Task: estimate the HSE06@PBE result for MgO3Pb (R-3) (at 5 gigapascals).
Answer: calculated smallest direct gap 2.782 eV

Q: What does B3LYP give for CdPb3Se4 (R-3m)?
A: The calculated smallest direct gap is 1.266 eV.

Q: What does AM05 give for LaO6ScY2 (R3) (-2% [11-20] uniaxial strain)?
A: The calculated smallest direct gap is 4.469 eV.

Q: What does HSE06@PBE give for AgI3Na2 (P-3m1)?
A: The calculated smallest direct gap is 3.563 eV.